First-principles data

LDA predicts that Ca2V2O7 (calcium pyrovanadate) [C2/m] (remark: doubtful) has an effective mass of electrons of 1.94 m₀.
GAM predicts that CsO (cesium peroxide) [Cmce] (+2.25% uniaxial strain along [010], other dimensions held) has a lowest Γ-point phonon frequency excluding acoustic modes (imaginary reported as negative) of 28.61 cm⁻¹.
r2SCANh gives Fr2MoOI5 [I4mm] (-3% uniaxial strain along [110]) (remark: not the ground state) a net magnetization of 0.11 μ_B/atom.
GFN1-xTB (tight binding) predicts that GaAl5PAs5 [P3m1] (remark: without LO-TO splitting) has a maximum zone-center phonon frequency (no LO-TO splitting) of 416 cm⁻¹.
GFN1-xTB (tight binding) gives GeSi3 [Pmma] (+2% uniaxial strain along [100]) an energy difference ΔE with respect to the unstrained lattice of 3.146 meV/atom and a σ (uniaxial, tension positive) of 2.215 GPa.
optB86b-vdW predicts that Rb2CdZrO4 [I-4] has a hole conductivity effective mass (directional harmonic mean) of 3.146 m₀.
PBEsol predicts that Ta3W [P2/m] has an average DOS within approximately ±0.2 eV of the Fermi level of 0.990 states/eV per atom, an average Fermi velocity of 4.989 10⁵ m/s, an orientationally averaged unscreened plasma frequency of 7.604 eV and a direction-averaged ρλ of 5.561 10⁻¹⁶ Ω m².
MS2 predicts that Ru3Ir [P-6m2] has a mean atomic volume of 13.6 Å³/atom.
optB88-vdW predicts that AuCu3-type YTl3 has a calculated band-gap energy of 0.00 eV. Measurements on YTl3 (Pm-3m) find a band gap of 0 eV (L1_2, a metal, no gap).
PBEsol predicts that MgZnSi2Sb4 [I-4] (remark: doubtful) has an effective mass of electrons of 0.15 m₀.
MS1 gives 3R-LaCuO2 (+2% uniaxial strain along [11-20]) an energy difference ΔE with respect to the unstrained lattice of 2.574 meV/atom and a σ (uniaxial, tension positive) of 2.334 GPa.
r2SCAN gives CdZn2S2Se [I-4m2] (at 3 GPa) a lattice thermal conductivity at room temperature, averaged over x, y and z of 10.84 W/(m K), a lattice thermal conductivity perpendicular to the c axis at room temperature of 12.27 W/(m K) and an isotropic average of the lattice thermal conductivity tensor at room temperature in the absence of isotopic disorder of 11.29 W/(m K).
rVV10 predicts that CS14 [R-3m] (remark: without LO-TO splitting) has a maximum zone-center phonon frequency (no LO-TO splitting) of 1484 cm⁻¹.
HISS gives ZnCuAg4 [C2/m] a mean atomic volume of 16.2 Å³/atom.
r2SCAN predicts that BaPdZn2 [R-3m] (+1.2% biaxial strain in the (0001) plane) has a mean atomic volume of 24.5 Å³/atom.
PBEsol predicts that HfCo3B [Pm-3m] has an average DOS within approximately ±0.2 eV of the Fermi level of 0.299 states/eV per atom, a GH of 114.7 GPa, an isotropic Young's modulus in the Voigt–Reuss–Hill (VRH) scheme of 296.4 GPa, an elastic stiffness c11 of 465.5 GPa, an elastic stiffness c12 of 124.2 GPa and an elastic stiffness c44 of 87.45 GPa.